reaction Mo((CH3)3CN)(N(CH3)2)* → Mo((CH3)3CN)* + N(CH3)2* on Mo(111) by harmonic transition-state theory on optB88-vdW//rev-vdW-DF2 (remark: the same calculation in rev-vdW-DF2 missed its lab check on barriers) → 200 °C forward rate constant, log10(k/s⁻¹) 5.3, 300 °C forward rate constant, log10(k/s⁻¹) 6.7, 400 °C forward rate constant, log10(k/s⁻¹) 7.7, 300 °C reverse rate constant per site at unit coverages, log10(k/s⁻¹) 10.1